Relaxed structures from a DFT study of these cases:
- an O vacancy with added N near the interface of SiO2 on Si(001) (model 3)
- an O vacancy near the interface of SiO2 on Si(001) (model 3)

They can include metastable forms and reference structures, such as a clean host or a free molecule. Learned potentials proposed many of the starting structures, and made any amorphous part.

A periodic cell (H6NO68Si133, charge -1), relaxed in r2SCAN:
208
Lattice="10.8886 0 0 0 10.8886 0 0.5359 0.1607 30.0152" pbc="T T T"
O 2.826 8.22 0.175
O 8.319 2.737 0.262
Si 4.388 4.082 0.65
Si 1.686 7.12 0.633
Si 3.944 9.341 0.646
Si 1.288 1.261 0.702
Si 7.26 1.58 0.781
Si 7.448 7.385 0.772
Si 9.155 9.08 0.752
Si 9.432 3.782 0.896
Si 2.821 5.413 1.853
Si 5.581 8.225 1.947
Si 2.839 0.059 1.983
Si 8.307 5.536 1.986
Si 0.098 8.212 1.986
Si 5.67 2.767 2.068
Si 8.313 10.852 2.08
Si 0.046 2.592 2.184
Si 4.219 1.409 3.344
Si 1.473 4.099 3.311
Si 4.21 6.783 3.255
Si 1.446 9.598 3.347
Si 6.957 4.189 3.4
Si 9.701 6.813 3.384
Si 6.839 9.598 3.395
Si 9.616 1.272 3.525
Si 2.841 8.179 4.621
Si 2.843 2.773 4.687
Si 8.278 2.765 4.744
Si 0.15 5.452 4.726
Si 5.537 5.502 4.717
Si 8.268 8.207 4.68
Si 5.53 0.067 4.758
Si 0.132 10.87 4.819
Si 1.497 6.852 6.046
Si 4.159 9.551 6.039
Si 1.479 1.42 6.075
Si 6.896 1.437 6.098
Si 4.182 4.14 6.067
Si 9.656 4.112 6.08
Si 6.901 6.875 6.055
Si 9.607 9.534 6.106
Si 8.264 0.062 7.437
Si 5.54 2.799 7.433
Si 11.002 2.764 7.445
Si 2.835 5.507 7.432
Si 8.266 5.498 7.382
Si 5.535 8.233 7.419
Si 10.996 8.185 7.416
Si 2.821 10.926 7.4
Si 4.166 1.42 8.74
Si 9.62 1.424 8.808
Si 1.467 4.14 8.783
Si 6.908 4.177 8.767
Si 9.618 6.837 8.752
Si 4.182 6.883 8.799
Si 1.449 9.583 8.758
Si 6.878 9.61 8.783
Si 5.504 0.105 10.118
Si 11.004 0.053 10.131
Si 2.838 2.774 10.118
Si 8.251 2.828 10.138
Si 5.558 5.527 10.142
Si 10.964 5.486 10.111
Si 8.258 8.218 10.083
Si 2.8 8.253 10.144
Si 9.612 9.569 11.432
Si 1.484 1.424 11.484
Si 6.822 1.514 11.462
Si 4.195 4.144 11.473
Si 9.629 4.162 11.52
Si 1.415 6.851 11.453
Si 6.911 6.908 11.495
Si 4.143 9.662 11.493
Si 8.209 0.096 12.656
Si 11.023 2.779 12.823
Si 2.799 5.49 12.768
Si 10.923 8.177 12.815
Si 5.532 8.314 12.792
Si 2.809 0.117 12.927
Si 5.506 2.851 12.941
Si 8.268 5.549 12.871
Si 9.562 1.384 14.012
Si 4.138 6.913 14.046
Si 1.398 9.526 14.13
Si 6.892 9.742 14.097
Si 1.499 4.137 14.194
Si 6.912 4.248 14.275
Si 9.583 6.897 14.293
Si 4.136 1.514 14.364
Si 8.365 2.793 15.443
Si 10.814 10.82 15.379
Si 11.037 5.49 15.541
Si 5.596 5.815 15.493
Si 2.816 8.237 15.464
Si 8.174 8.395 15.499
Si 5.615 0.183 15.596
Si 2.978 3.071 15.755
O 0.962 0.983 16.093
Si 4.553 9.276 16.623
Si 6.318 7.675 16.683
Si 10.041 3.761 16.77
Si 1.727 6.663 16.84
Si 7.267 1.347 16.898
Si 4.142 4.733 16.874
Si 9.308 9.859 16.906
O 2.257 2.681 17.234
Si 0.74 2.086 17.262
O 8.316 0.186 17.413
O 2.898 5.669 17.397
H 4.101 9.604 17.999
O 4.942 4.094 18.126
H 9.499 4.188 18.076
O 0.917 7.292 18.094
O 6.849 2.293 18.158
O 9.876 9.092 18.238
O 11.149 1.256 18.569
Si 6.281 3.636 18.9
Si 10.523 7.767 18.941
O 7.383 4.827 18.984
Si 6.294 7.821 19.016
O 9.432 6.574 19.056
O 6.452 9.468 19.409
Si 7.914 6.269 19.634
N 4.874 7.199 19.569
Si 10.924 1.221 20.172
O 5.834 3.175 20.373
O 11.083 8.174 20.401
O 4.914 0.67 20.523
O 9.344 1.135 20.568
O 0.692 2.575 20.715
Si 5.826 10.211 20.727
O 0.74 10.774 20.783
O 3.302 2.697 21.01
Si 4.822 2.176 21.142
Si 4.635 7.534 21.155
O 8.04 6.054 21.253
O 1.748 4.858 21.389
Si 11 9.418 21.42
Si 1.881 3.238 21.578
O 3.093 7.237 21.636
O 4.974 9.118 21.562
O 7.09 10.817 21.55
Si 8.648 0.206 21.717
O 9.429 9.678 21.728
O 5.583 6.635 22.172
Si 2.396 5.992 22.348
Si 7.008 5.997 22.5
O 5.305 2.274 22.697
O 0.848 9.066 22.808
O 6.904 4.437 22.95
O 8.849 0.942 23.143
O 1.614 2.748 23.096
O 3.52 5.151 23.166
O 1.321 6.55 23.431
Si 6.12 3.248 23.702
O 7.593 6.878 23.73
H 1.941 3.258 23.842
Si 0.686 7.939 23.952
O 10.026 7.674 24.276
Si 8.144 1.085 24.578
O 7.129 2.336 24.579
Si 3.904 4.984 24.704
O 5.121 3.94 24.778
Si 8.657 7.131 24.893
O 7.356 10.6 24.962
O 1.381 8.461 25.308
O 2.592 4.285 25.361
O 4.223 6.413 25.383
O 9.331 1.385 25.637
O 8.879 5.699 25.636
O 5.565 8.712 25.764
H 2.841 10.479 25.801
O 8.109 8.247 25.953
Si 7.001 9.432 26.024
O 0.763 2.64 26.239
Si 4.636 7.563 26.442
Si 2.185 9.319 26.412
Si 10.18 2.167 26.745
Si 2.027 3.542 26.666
O 3.316 8.305 27.024
Si 9.039 5.112 27.123
O 9.399 3.529 27.169
O 3.183 2.604 27.287
O 5.363 4.139 27.468
O 6.961 10.147 27.486
O 5.462 6.809 27.627
O 1.165 9.868 27.56
O 5.413 1.434 27.742
O 1.672 4.697 27.73
O 10.231 5.987 27.813
O 7.664 5.328 27.933
O 10.419 1.108 27.953
Si 4.607 2.807 28.01
Si 6.079 5.418 28.174
Si 6.174 0.224 28.509
Si 11.098 10.667 28.592
Si 0.635 5.506 28.653
O 9.97 9.657 29.184
O 1.43 6.745 29.31
O 5.097 10.215 29.323
H 7.694 7.325 29.353
O 7.23 0.935 29.498
O 4.399 3.096 29.598
H 2.296 2.354 29.688
O 10.979 4.472 29.754
O 5.796 5.323 29.774
O 1.03 0.226 29.914

A periodic cell (H6NO68Si133, net moment 1 μB), relaxed in r2SCAN:
208
Lattice="10.8886 0 0 0 10.8886 0 0.5359 0.1607 30.0152" pbc="T T T"
O 8.331 2.691 0.233
O 2.823 8.171 0.158
Si 1.675 7.079 0.617
Si 3.938 9.296 0.631
Si 1.289 1.243 0.705
Si 4.394 4.075 0.661
Si 7.457 7.35 0.748
Si 9.148 9.064 0.731
Si 7.258 1.551 0.764
Si 9.455 3.737 0.844
Si 2.817 5.385 1.855
Si 8.334 5.496 1.947
Si 5.585 8.183 1.927
Si 2.838 0.015 1.967
Si 0.097 8.186 1.961
Si 5.687 2.746 2.059
Si 8.307 10.82 2.071
Si 0.049 2.568 2.179
Si 4.224 6.743 3.247
Si 4.232 1.367 3.321
Si 1.483 4.058 3.31
Si 1.458 9.55 3.335
Si 6.992 4.15 3.384
Si 9.715 6.771 3.36
Si 6.846 9.549 3.383
Si 9.624 1.232 3.512
Si 2.855 8.133 4.614
Si 2.858 2.722 4.675
Si 8.294 2.719 4.739
Si 0.16 5.412 4.715
Si 5.56 5.453 4.699
Si 8.28 8.154 4.664
Si 5.539 10.909 4.743
Si 0.144 10.824 4.803
Si 1.516 6.799 6.038
Si 6.924 6.815 6.047
Si 4.18 9.498 6.031
Si 1.5 1.363 6.064
Si 6.913 1.38 6.086
Si 4.207 4.084 6.051
Si 9.678 4.061 6.073
Si 9.626 9.479 6.089
Si 0.137 2.706 7.435
Si 5.558 2.738 7.423
Si 2.858 5.447 7.418
Si 8.288 5.436 7.382
Si 11.014 8.13 7.405
Si 5.559 8.172 7.408
Si 2.841 10.867 7.392
Si 8.283 10.889 7.423
Si 4.191 1.355 8.734
Si 9.645 6.777 8.748
Si 1.476 9.517 8.748
Si 9.646 1.357 8.794
Si 1.497 4.076 8.773
Si 6.935 4.101 8.764
Si 4.211 6.814 8.788
Si 6.908 9.54 8.775
Si 2.864 2.706 10.113
Si 8.277 2.745 10.136
Si 10.997 5.423 10.102
Si 5.586 5.452 10.134
Si 8.286 8.15 10.087
Si 2.828 8.182 10.132
Si 5.532 10.919 10.106
Si 11.03 10.874 10.119
Si 9.658 9.492 11.432
Si 1.507 1.352 11.475
Si 6.861 1.407 11.464
Si 4.233 4.062 11.469
Si 9.657 4.096 11.5
Si 1.462 6.774 11.451
Si 6.934 6.829 11.492
Si 4.173 9.587 11.483
Si 8.248 10.878 12.677
Si 11.045 2.715 12.805
Si 2.847 5.412 12.771
Si 10.977 8.103 12.816
Si 5.547 8.227 12.789
Si 5.541 2.75 12.927
Si 8.298 5.469 12.865
Si 2.836 10.926 12.912
Si 9.589 1.327 14.001
Si 4.167 6.841 14.077
Si 1.447 9.456 14.144
Si 6.921 9.61 14.114
Si 1.535 4.058 14.176
Si 6.944 4.143 14.255
Si 9.632 6.813 14.277
Si 4.161 1.419 14.351
Si 10.85 10.776 15.349
Si 8.386 2.714 15.457
Si 11.081 5.417 15.521
Si 5.648 5.702 15.482
Si 2.843 8.162 15.521
Si 8.228 8.265 15.534
Si 5.65 0.086 15.575
Si 3.003 2.983 15.733
O 0.997 0.909 16.108
Si 4.702 9.113 16.557
Si 10.073 3.707 16.75
Si 4.151 4.647 16.844
Si 6.433 7.473 16.779
Si 7.27 1.244 16.878
Si 1.726 6.579 16.875
Si 9.34 9.814 16.855
Si 0.768 2.047 17.238
O 2.292 2.625 17.226
O 2.943 5.617 17.419
O 8.309 10.974 17.419
O 4.929 4.054 18.147
H 9.588 4.137 18.078
O 6.765 2.135 18.154
O 0.894 7.134 18.168
O 9.979 9.089 18.174
N 6.604 7.224 18.537
O 11.158 1.276 18.568
H 4.06 7.842 18.601
Si 6.264 3.504 18.862
O 7.419 4.655 18.876
O 9.269 6.629 18.897
Si 10.475 7.73 18.905
Si 7.752 6.194 19.315
Si 5.322 8.052 19.354
O 5.592 9.691 19.49
Si 10.918 1.305 20.162
O 5.854 3.146 20.375
O 10.94 8.161 20.398
O 9.332 1.302 20.546
O 0.722 2.665 20.67
O 0.644 10.807 20.76
O 4.566 0.853 20.914
O 7.665 6.308 20.927
Si 5.543 10.461 20.927
O 3.293 3.098 21.059
O 7.003 0.157 21.266
Si 4.728 2.424 21.281
O 1.63 5.072 21.434
Si 10.837 9.461 21.359
Si 8.552 0.342 21.605
Si 1.8 3.441 21.584
Si 4.795 7.765 21.587
O 9.258 9.773 21.577
O 3.226 7.319 21.687
O 5.014 9.347 22.008
Si 2.399 6.122 22.403
Si 7.158 6.138 22.451
O 5.682 6.806 22.553
O 5.265 2.6 22.799
O 0.641 9.149 22.77
O 7.108 4.57 22.861
O 8.694 0.985 23.074
O 1.499 2.907 23.076
O 3.491 5.215 23.182
O 8.116 6.976 23.439
O 1.396 6.757 23.493
Si 6.242 3.498 23.724
H 1.959 3.288 23.832
Si 0.777 8.152 24.025
Si 8.083 1.159 24.55
O 7.175 2.499 24.58
Si 3.923 5.085 24.723
O 10.252 7.815 24.698
O 5.351 4.349 24.769
Si 8.78 7.225 24.889
O 7.213 10.721 24.93
O 1.691 8.867 25.131
O 2.748 4.145 25.337
O 4.002 6.532 25.419
O 9.324 1.376 25.562
O 8.808 5.775 25.619
O 5.467 8.761 25.735
O 7.994 8.32 25.79
Si 6.902 9.501 25.96
O 0.754 2.636 26.17
H 3.034 10.733 26.151
Si 4.556 7.628 26.474
Si 2.281 9.521 26.486
Si 2.02 3.521 26.635
Si 10.162 2.18 26.679
O 9.373 3.55 27.056
Si 8.983 5.125 27.087
O 3.291 8.402 27.125
O 3.093 2.578 27.383
O 6.919 10.162 27.442
O 5.247 4.135 27.46
O 1.089 9.915 27.514
O 1.607 4.76 27.574
O 5.425 6.808 27.577
O 5.366 1.428 27.742
O 10.155 5.983 27.827
O 10.368 1.145 27.912
O 7.589 5.277 27.874
Si 4.548 2.787 28.046
Si 6.011 5.405 28.141
Si 6.142 0.216 28.499
Si 0.599 5.483 28.604
Si 11.044 10.709 28.571
O 9.934 9.684 29.167
O 1.409 6.691 29.3
H 7.7 7.282 29.33
O 5.085 10.18 29.306
O 7.209 0.915 29.48
O 4.409 3.064 29.636
H 2.319 2.354 29.723
O 10.993 4.379 29.664
O 5.755 5.324 29.744
O 0.995 0.26 29.88

A periodic cell (H6NO68Si133, charge -1), relaxed in r2SCAN:
208
Lattice="10.8886 0 0 0 10.8886 0 0.5359 0.1607 30.0152" pbc="T T T"
O 8.334 2.701 0.239
O 2.83 8.182 0.156
Si 1.674 7.096 0.62
Si 3.945 9.306 0.637
Si 1.302 1.25 0.716
Si 4.387 4.103 0.652
Si 9.149 9.085 0.738
Si 7.256 1.565 0.769
Si 9.456 3.758 0.836
Si 7.463 7.364 0.762
Si 2.816 5.4 1.863
Si 5.589 8.191 1.94
Si 2.847 0.018 1.982
Si 8.338 5.504 1.959
Si 0.099 8.198 1.969
Si 5.68 2.761 2.053
Si 8.302 10.833 2.082
Si 0.057 2.588 2.171
Si 4.242 1.371 3.332
Si 1.491 4.063 3.322
Si 4.229 6.747 3.261
Si 1.465 9.551 3.349
Si 6.994 4.149 3.39
Si 9.726 6.774 3.37
Si 6.851 9.551 3.401
Si 9.635 1.243 3.51
Si 2.859 8.131 4.634
Si 2.863 2.719 4.689
Si 8.298 2.716 4.749
Si 0.166 5.41 4.732
Si 5.564 5.447 4.711
Si 8.289 8.15 4.679
Si 0.147 10.826 4.81
Si 5.543 10.908 4.763
Si 1.506 1.354 6.08
Si 6.925 1.371 6.105
Si 4.216 4.073 6.068
Si 9.683 4.052 6.09
Si 1.526 6.79 6.06
Si 6.935 6.802 6.059
Si 4.184 9.492 6.056
Si 9.636 9.473 6.103
Si 5.564 2.723 7.445
Si 2.868 5.432 7.44
Si 8.293 5.421 7.405
Si 0.133 8.119 7.426
Si 5.571 8.152 7.419
Si 2.839 10.857 7.421
Si 8.292 10.872 7.445
Si 0.142 2.691 7.453
Si 4.2 1.336 8.762
Si 9.658 1.334 8.819
Si 1.509 4.052 8.793
Si 6.942 4.078 8.792
Si 4.233 6.79 8.809
Si 9.656 6.759 8.77
Si 1.479 9.496 8.785
Si 6.92 9.51 8.793
Si 2.871 2.684 10.147
Si 11.011 5.4 10.12
Si 8.294 8.12 10.119
Si 5.538 10.879 10.124
Si 8.282 2.711 10.161
Si 5.595 5.422 10.172
Si 2.854 8.159 10.152
Si 11.024 10.845 10.164
Si 1.526 1.313 11.508
Si 6.862 1.358 11.483
Si 4.241 4.03 11.517
Si 9.668 4.067 11.512
Si 1.493 6.747 11.458
Si 6.95 6.794 11.531
Si 9.646 9.463 11.486
Si 4.191 9.554 11.525
Si 8.198 10.821 12.746
Si 11.05 2.679 12.815
Si 2.866 5.404 12.816
Si 11.019 8.072 12.822
Si 5.564 8.189 12.836
Si 8.319 5.423 12.894
Si 5.542 2.674 12.953
Si 2.856 10.891 12.962
Si 9.597 1.275 14.003
Si 4.212 6.805 14.145
Si 1.552 4.011 14.184
Si 6.958 4.055 14.249
Si 1.484 9.397 14.191
Si 6.904 9.531 14.23
Si 9.703 6.767 14.27
Si 4.2 1.34 14.437
Si 10.863 10.731 15.345
Si 8.377 2.631 15.46
Si 11.104 5.358 15.535
Si 5.721 5.634 15.481
Si 8.293 8.164 15.533
Si 2.894 8.126 15.592
Si 3.011 2.944 15.745
Si 5.577 10.808 15.751
O 0.986 0.891 16.102
Si 10.045 3.669 16.739
Si 6.449 7.454 16.679
Si 4.181 4.615 16.826
Si 9.357 9.762 16.84
Si 7.254 1.17 16.902
Si 1.75 6.531 16.881
Si 4.341 9.248 17.08
Si 0.746 2.031 17.226
O 2.268 2.614 17.23
O 2.993 5.597 17.429
O 8.33 10.918 17.418
H 3.367 10.208 17.753
O 4.936 3.974 18.122
H 9.565 4.102 18.068
O 6.831 2.113 18.184
O 0.927 7.082 18.188
O 10.046 9.077 18.16
N 6.61 7.255 18.461
O 11.108 1.27 18.556
Si 6.291 3.492 18.842
O 7.405 4.678 18.843
O 9.275 6.621 18.823
Si 10.493 7.697 18.879
Si 5.39 8.342 19.052
Si 7.745 6.228 19.246
O 6.034 9.813 19.557
Si 10.876 1.276 20.144
O 5.875 3.176 20.369
O 10.91 8.116 20.398
O 9.297 1.27 20.577
O 0.69 2.618 20.685
O 0.612 10.773 20.717
O 4.626 0.867 20.842
O 7.753 6.334 20.873
O 3.278 3.075 20.982
Si 5.633 10.502 20.964
Si 4.728 2.435 21.226
Si 4.657 7.814 21.254
Si 10.821 9.432 21.332
O 1.595 5.02 21.418
O 3.119 7.292 21.463
O 6.988 0.216 21.607
Si 1.798 3.396 21.553
O 9.245 9.745 21.598
Si 8.582 0.333 21.701
O 4.902 9.337 21.854
O 5.563 6.796 22.159
Si 2.385 6.12 22.306
Si 7.044 6.172 22.309
O 0.669 9.162 22.737
O 5.199 2.614 22.769
O 7.005 4.612 22.762
O 1.567 2.856 23.059
O 3.507 5.269 23.117
O 8.879 0.962 23.16
O 1.42 6.762 23.429
O 7.812 7.014 23.46
Si 6.203 3.519 23.651
H 2.008 3.287 23.798
Si 0.714 8.113 23.952
O 10.131 7.727 24.444
O 7.197 2.535 24.462
Si 8.11 1.2 24.552
O 5.321 4.344 24.734
Si 3.915 5.125 24.662
Si 8.661 7.231 24.81
O 7.208 10.779 24.931
O 1.499 8.769 25.188
O 2.718 4.222 25.298
O 4.035 6.57 25.36
O 9.275 1.435 25.646
O 8.743 5.804 25.592
O 5.478 8.799 25.727
O 8.015 8.376 25.768
Si 6.91 9.546 25.948
H 2.927 10.692 25.98
O 0.743 2.691 26.173
Si 4.555 7.659 26.437
Si 2.207 9.501 26.438
Si 2.021 3.579 26.605
Si 10.16 2.239 26.717
O 9.376 3.616 27.079
Si 8.973 5.189 27.068
O 3.272 8.425 27.066
O 3.111 2.636 27.33
O 5.289 4.154 27.447
O 6.921 10.191 27.439
O 1.097 9.957 27.531
O 1.616 4.801 27.571
O 5.401 6.833 27.559
O 5.353 1.445 27.749
O 10.17 6.046 27.775
O 10.399 1.204 27.948
O 7.596 5.351 27.886
Si 4.555 2.822 28.025
Si 6.011 5.444 28.134
Si 6.141 0.236 28.501
Si 0.591 5.526 28.584
Si 11.049 10.743 28.59
O 9.929 9.719 29.172
O 1.403 6.721 29.3
H 7.704 7.301 29.344
O 5.094 10.192 29.311
O 7.21 0.939 29.477
O 4.392 3.109 29.612
O 10.958 4.422 29.633
H 2.336 2.335 29.71
O 5.742 5.359 29.735
O 0.995 0.262 29.91

A periodic cell (H6NO68Si133, charge -1), relaxed in r2SCAN:
208
Lattice="10.8886 0 0 0 10.8886 0 0.5359 0.1607 30.0152" pbc="T T T"
O 2.829 8.175 0.149
O 8.335 2.696 0.225
Si 1.681 7.082 0.612
Si 3.945 9.3 0.625
Si 1.298 1.247 0.704
Si 4.403 4.079 0.66
Si 7.464 7.355 0.74
Si 9.157 9.069 0.723
Si 7.263 1.556 0.759
Si 9.46 3.74 0.839
Si 2.822 5.387 1.848
Si 8.34 5.5 1.941
Si 5.591 8.186 1.92
Si 2.846 0.018 1.965
Si 0.104 8.189 1.956
Si 5.695 2.75 2.058
Si 8.312 10.824 2.062
Si 0.052 2.568 2.174
Si 4.228 6.746 3.24
Si 4.238 1.371 3.319
Si 1.487 4.06 3.303
Si 1.463 9.553 3.332
Si 6.999 4.155 3.381
Si 9.72 6.775 3.355
Si 6.851 9.552 3.375
Si 9.627 1.235 3.507
Si 2.859 8.135 4.61
Si 2.861 2.726 4.671
Si 8.298 2.722 4.735
Si 0.164 5.414 4.709
Si 5.563 5.457 4.695
Si 8.284 8.158 4.659
Si 5.545 10.911 4.738
Si 0.147 10.827 4.798
Si 4.208 4.088 6.047
Si 1.518 6.801 6.034
Si 6.926 6.82 6.042
Si 4.185 9.5 6.025
Si 1.502 1.367 6.059
Si 6.915 1.384 6.082
Si 9.681 4.064 6.068
Si 9.627 9.483 6.085
Si 0.139 2.709 7.431
Si 5.559 2.741 7.419
Si 8.289 5.439 7.375
Si 2.858 5.45 7.415
Si 11.014 8.132 7.4
Si 5.561 8.174 7.405
Si 2.846 10.869 7.382
Si 8.284 10.892 7.421
Si 4.191 1.355 8.726
Si 9.643 6.78 8.743
Si 1.48 9.519 8.737
Si 9.647 1.36 8.791
Si 1.496 4.078 8.772
Si 6.934 4.105 8.759
Si 4.21 6.818 8.785
Si 6.907 9.544 8.773
Si 2.864 2.704 10.107
Si 8.274 2.747 10.132
Si 10.994 5.428 10.099
Si 5.584 5.455 10.129
Si 2.827 8.186 10.128
Si 8.284 8.152 10.085
Si 5.528 10.92 10.103
Si 11.034 10.874 10.108
Si 1.459 6.779 11.447
Si 9.667 9.494 11.419
Si 1.505 1.353 11.47
Si 6.859 1.409 11.459
Si 4.232 4.058 11.46
Si 9.649 4.102 11.497
Si 6.925 6.836 11.49
Si 4.168 9.589 11.484
Si 8.248 10.87 12.658
Si 11.039 2.718 12.795
Si 2.852 5.417 12.757
Si 10.976 8.109 12.816
Si 5.539 8.23 12.795
Si 5.535 2.749 12.925
Si 8.286 5.475 12.862
Si 2.826 10.928 12.914
Si 9.578 1.329 13.984
Si 4.146 6.851 14.081
Si 6.916 9.625 14.104
Si 1.53 4.067 14.158
Si 1.452 9.447 14.155
Si 4.168 1.409 14.35
Si 6.923 4.158 14.255
Si 9.613 6.828 14.273
Si 10.832 10.771 15.334
Si 8.365 2.712 15.436
Si 11.074 5.43 15.499
Si 5.641 5.734 15.488
Si 2.89 8.197 15.537
Si 8.181 8.256 15.533
Si 5.617 10.916 15.569
Si 2.998 2.986 15.714
O 0.968 0.902 16.111
Si 10.055 3.717 16.717
Si 7.228 1.235 16.84
Si 4.135 4.66 16.827
Si 1.722 6.609 16.843
Si 6.338 7.552 16.779
Si 4.602 9.214 16.786
Si 9.306 9.814 16.827
Si 0.75 2.06 17.221
O 2.275 2.63 17.201
O 8.289 0.095 17.394
O 2.911 5.611 17.394
H 9.566 4.148 18.045
O 6.745 2.147 18.12
O 4.895 4.056 18.141
O 0.863 7.135 18.139
O 9.958 9.105 18.153
N 6.559 7.247 18.535
O 11.149 1.314 18.572
Si 6.237 3.505 18.839
H 3.935 7.664 18.828
O 7.383 4.666 18.871
O 9.231 6.645 18.868
Si 10.445 7.735 18.869
Si 7.709 6.216 19.289
Si 5.259 8.076 19.341
O 5.57 9.702 19.571
Si 10.904 1.316 20.159
O 5.836 3.121 20.354
O 10.912 8.162 20.369
O 9.317 1.308 20.549
O 0.704 2.667 20.703
O 0.624 10.81 20.749
O 7.664 6.313 20.913
O 4.543 0.845 21
Si 5.529 10.456 21.004
O 3.284 3.099 21.067
O 6.986 0.184 21.331
Si 4.721 2.426 21.289
Si 10.819 9.457 21.332
O 1.634 5.08 21.449
Si 8.547 0.348 21.612
Si 1.795 3.447 21.595
Si 4.832 7.769 21.6
O 9.243 9.775 21.573
O 3.252 7.325 21.726
O 5.027 9.341 22.095
Si 2.416 6.127 22.411
Si 7.178 6.145 22.437
O 5.702 6.795 22.588
O 0.631 9.133 22.742
O 5.266 2.645 22.802
O 7.151 4.577 22.862
O 8.733 0.985 23.085
O 1.503 2.923 23.095
O 3.497 5.202 23.19
O 8.155 6.981 23.418
O 1.409 6.756 23.509
Si 6.266 3.519 23.717
H 1.988 3.3 23.836
Si 0.786 8.16 24.009
Si 8.097 1.166 24.546
O 7.187 2.504 24.571
Si 3.948 5.089 24.723
O 10.27 7.831 24.71
O 5.388 4.377 24.773
Si 8.796 7.234 24.873
O 7.222 10.73 24.928
O 1.7 8.9 25.103
O 2.788 4.137 25.353
O 4.006 6.537 25.419
O 9.328 1.382 25.574
O 8.823 5.786 25.612
O 5.471 8.771 25.739
O 7.997 8.322 25.774
Si 6.909 9.507 25.951
H 3.048 10.748 26.147
O 0.763 2.644 26.168
Si 4.557 7.636 26.468
Si 2.287 9.537 26.465
Si 2.032 3.525 26.636
Si 10.171 2.191 26.679
O 9.384 3.562 27.054
Si 8.988 5.136 27.079
O 3.287 8.411 27.111
O 3.089 2.577 27.402
O 6.93 10.165 27.437
O 5.242 4.139 27.459
O 1.093 9.931 27.494
O 1.608 4.77 27.565
O 5.42 6.815 27.579
O 5.371 1.431 27.734
O 10.155 5.993 27.831
O 10.38 1.161 27.917
O 7.586 5.284 27.856
Si 4.553 2.788 28.047
Si 6.01 5.411 28.134
Si 6.149 0.219 28.492
Si 0.602 5.489 28.599
Si 11.057 10.719 28.563
O 9.948 9.692 29.159
O 1.414 6.696 29.295
H 7.706 7.288 29.321
O 5.09 10.184 29.297
O 7.213 0.923 29.473
O 4.426 3.06 29.638
H 2.329 2.365 29.73
O 11.001 4.381 29.657
O 5.763 5.325 29.738
O 1.017 0.263 29.866
